[hybrid DFT (HSE06)] Ca2AlCrF10 in P-1: volume = 14 Å^3/atom
[DFT (r2SCAN)] Nb2MoAl in P4_2/mmc: volume = 17 Å^3/atom
[DFT (LDA)] SrMg5P4 in P-3m1, [11-20]–[0001] shear strain: +2.25%: computed direct band gap = 1.724 eV
[SevenNet-l3i5+D3(BJ) (machine-learned potential)] LaYO3 in R-3, R-3 order with 56% unlike pairs (remark: doubtful: a label or description may not fit the structure that was computed): energy relative to the R-3 ordering with 61% unlike pairs = -3.571 meV per atom
[DFT (PBEsol)] EuCo4P3 in P4/mmm, lattice parameters set to EuCu4P3 values: electronic density of states near the Fermi level (within about 0.2 eV) = 1.099 states/eV per atom, spin polarisation near the Fermi level = 54.22 %, shear modulus (VRH average) = 53.32 GPa, Young's modulus (Voigt–Reuss–Hill average) = 127.2 GPa, elastic stiffness constant C11 = 185.5 GPa, elastic stiffness constant C12 = 21.32 GPa
[DFT (LDA)] BaSrLaTaO6 in Cm: electron effective mass m* = 0.84 m_0
[DFT (PBEsol)] ZnNi5 in Cmmm, -3% [100] uniaxial strain: first-shell Ni bond distance (max.) = 2.524 Å, mean transverse normal strain = 1.226 %
[MACE-MPA-0 (machine-learned potential)] CuNi5Mn2 in I4/mmm: shear modulus (VRH average) = 93.85 GPa, Young's modulus (Voigt–Reuss–Hill average) = 240.0 GPa, elastic stiffness constant C11 = 322.8 GPa, elastic stiffness constant C12 = 67.56 GPa, elastic stiffness constant C13 = 143.4 GPa, elastic stiffness constant C33 = 272.2 GPa